Compound  System  Functional  Remark  Relative energy vs. 0.375 rutile TiO2 + 0.625 rutile GeO2 [meV per formula unit]
rutile-type TiO2 with 5 Ge substituted for Ti per 8 formula units  one quasi-random structure, cell and atomic positions fully optimized  DFT-LDA  not checked against measurements  71.3